First-principles data

At the LAK on r2SCAN geometries level, an In atom (bonded to 5 O and 1 H; to 6 O without the defect; 1.99 Å from the defect) at an O vacancy holding two H (charge 0; as two H on metals; the missing O was bonded to 2 In, 1 Ga and 1 Zn; nearest metals Zn at 2.1 Å, Ga at 2.1 Å, In at 2.2 Å, In at 2.3 Å and In at 3.4 Å) in amorphous In-Ga-Zn oxide (In:Ga:Zn = 5:1:3) (remark: such values missed their lab check, which had only other elements; a learned potential made the glass; the sign means little, as η is near 1) shows a ¹¹⁵In nuclear quadrupole coupling constant (C_Q) of 153 MHz. At the HSE06 on r2SCAN geometries level, an In atom (with a share of the trapped electrons; neighbours O at 2.13, 2.19 and 2.25 Å; nearest metal Ga at 2.88 Å; 2.83 Å from the defect) at interstitial H (charge -1; as a hydroxyl; nearest metals Ga at 2.4 Å, Ga at 2.4 Å, In at 2.8 Å, Ga at 2.9 Å and Ga at 3.0 Å) in amorphous oxide with a metal composition of In:Ga:Zn = 1:2:1 (remark: such values missed their lab check, which had only other elements; a learned potential made the glass; it may ionize in a larger cell; metals trap two of the electrons, and in HSE06 such forms are almost never as stable as charge +1; includes a lasting rearrangement of the glass) shows a ¹¹⁵In nuclear quadrupole coupling constant (C_Q) of -387 MHz and a quadrupolar asymmetry of 0.17. According to r2SCAN with semicore states, an In atom (bonded to 5 O at 2.05 to 2.16 Å) in glassy In$_{2}$O$_{3}$ (no defects, quench #6) (remark: such values missed their lab check, which had only other elements; a learned potential made the glass) has a ¹¹⁵In nuclear quadrupole coupling constant (C_Q) of -142 MHz. At the HSE06 on r2SCAN geometries level, an In atom (bonded to 6 O; 3.99 Å from the defect) at an O vacancy (charge +2; the missing O was bonded to 3 In and 1 Zn; nearest metals Zn at 2.1 Å, In at 2.4 Å, In at 2.5 Å, In at 2.6 Å and In at 3.1 Å) in a-In-Zn-O (cation ratio In:Zn = 5:1) (remark: such values missed their lab check, which had only other elements; a learned potential made the glass) shows a ¹¹⁵In nuclear quadrupole coupling constant (C_Q) of 244 MHz.